DFT results

We ran r²SCAN on a Ga atom (with a share of the trapped electrons; neighbours O at 1.88, 1.93 and 1.95 Å; nearest metal Zn at 2.55 Å; 1.63 Å from the defect) at an O vacancy (charge 0; the missing O was bonded to 1 In, 1 Ga and 2 Zn; nearest metals Ga at 1.6 Å, Zn at 1.8 Å, In at 2.2 Å, Zn at 2.6 Å and Ga at 3.5 Å) in amorphous InGaZnO₄ with a low mass density of 5.53 g cm⁻³ (remark: a learned potential made the glass) and found that its additional s electron count in the atom's sphere compared with its defect-free value is 0.10.